Formula  Space group  Functional  Result
CaMg2Cu3  P4/mmm  PET-OMat-S (machine-learned potential)  bulk modulus B 54 GPa
magnesium copper gallium selenide (MgCuGaSe3)  Cm  GGA-PBEsol  volume 23 Å^3/atom